Simulation summary

crystal  symmetry  method  formation energy from the elements [eV atom⁻¹]
Hg5O3  C2  rev-vdW-DF2  -0.27
BaPtH3  I4/mcm  GGA-PBEsol  -0.62